- Zr4FeZn3 (space group #123): DFT-r2SCAN minimum Zr–Fe interatomic distance 2.79 Å, minimum Zr–Zn interatomic distance 2.87 Å
- K2Au2Se3 (space group #15): r²SCAN+rVV10 minimum Au–Se interatomic distance 2.42 Å, minimum K–Se interatomic distance 3.33 Å
- Sc4BiAs2 (space group #63): DFT-r2SCAN minimum Sc–As interatomic distance 2.63 Å, minimum Sc–Bi interatomic distance 2.98 Å
- KFeTiSe3 (space group #11): DFT-r2SCAN minimum Fe–Se interatomic distance 2.39 Å, minimum Ti–Se interatomic distance 2.55 Å, minimum K–Se interatomic distance 3.27 Å